DFT results

With PBEsol+SOC, we obtain for Cs2MnBr4 (cesium tetrabromomanganate(II)) [I4/mmm] (remark: not the ground state) a magnetic moment of 0.71 μ_B/atom.
Calculations on Ni2IrV2Si4 [P3m1] (+2% uniaxial strain along [0001]) with LDA yield a magnetic moment of 0.12 μ_B/atom.
Calculations on SnReS4 [C2/m] with r2SCAN+rVV10 yield a magnetic moment of 0.44 μ_B/atom.
With AM05, we obtain for Pb4MnNi3La2 [P-4m2] (remark: not the ground state) a magnetic moment of 0.38 μ_B/atom.
With r2SCAN+rVV10, we obtain for C4H24Cl2N8NiO8Se4 [P-1] a magnetic moment of 0.04 μ_B/atom.
Calculations on L12 InNi3 (spins ferromagnetic) with WC yield a magnetic moment of 0.16 μ_B/atom.
Calculations on Pd3Ni [P4/nmm] with WC yield a magnetic moment of 0.26 μ_B/atom.
With vdW-DF-cx, we obtain for VK2Br6 [Fm-3m] (spins alternating (001) planes) a magnetic moment of 0.00 μ_B/atom.
With BEEF-vdW, we obtain for Co5Pt2Fe2Mn [P4/mmm] a magnetic moment of 1.86 μ_B/atom.
With r²SCAN, we obtain for Ni2Pd5Sb [I4/mmm] a magnetic moment of 0.27 μ_B/atom.
With PBEsol, we obtain for NbVO4 [P2_1/m] (+4.5% shear strain between [001] and [100]) a magnetic moment of 0.33 μ_B/atom.
Calculations on Mn2CrI6 [C2/m] (+0.5% biaxial strain in the (001) plane) with HSE06 yield a magnetic moment of 1.56 μ_B/atom.
Calculations on Al5Co [P-3m1] (on the lattice of PtAl5) with MS-PBEl yield a magnetic moment of 0.13 μ_B/atom.
Calculations on Fe3Cd [Pm-3n] with r²SCAN yield a magnetic moment of 2.05 μ_B/atom.
Calculations on NdOI [P4/nmm] with mBEEF yield a magnetic moment of 1.00 μ_B/atom.
With LDA, we obtain for Co2SbO6 [P-31m] a magnetic moment of 0.11 μ_B/atom.
With BEEF-vdW, we obtain for Ni2UB2C [I4/mmm] a magnetic moment of 0.00 μ_B/atom.
Calculations on SnCr4S8 [F-43m] (spins tetrahedral) with PBEsol yield a magnetic moment of 0.00 μ_B/atom.
Calculations on In4Gd [P2_1/m] with HSEsol yield a magnetic moment of 1.46 μ_B/atom.
With r²SCAN, we obtain for CoGeO3 (cobalt metagermanate) [R32] (spins alternating (10-10) planes) a magnetic moment of 0.00 μ_B/atom.
Calculations on a two-dimensional crystal of NpSO5 with SOGGA yield a magnetic moment of 0.14 μ_B/atom.
With TM, we obtain for GaCr [P2_1] a magnetic moment of 0.00 μ_B/atom.
Calculations on Ag2Mn3Ir [Pm] with LDA yield a magnetic moment of 0.55 μ_B/atom.
With r²SCAN, we obtain for CrAgTe2 [R-3m] a magnetic moment of 0.75 μ_B/atom.